Simulation summary

CaPdP (space group Pmc21) | GGA-PBEsol | shear modulus (Hill average) 44.77 GPa | Young's modulus (Hill average) 115.3 GPa | Poisson's ratio (Hill average) 0.288 | longitudinal speed of sound in a polycrystal 5.438 km/s | transverse speed of sound in a polycrystal 2.968 km/s | elastic Debye temperature 367.2 K
NbV$_{4}$Fe$_{5}$ (space group P4/mmm) | PBEsol+DMFT | largest lasting moment of a d shell in the paramagnet 0.698 μB | largest instantaneous moment of a d shell 1.862 μB | mass enhancement of the quasiparticles 1.658
Sn$_{3}$PtS$_{8}$ (space group R-3m), two-dimensional crystal, 2-layer-thick film | LAK | calculated smallest direct gap 2.027 eV
BaCaSn, (001) slab, thickness: approx. 10 Å | GGA-PBEsol | calculated band gap 0.3 eV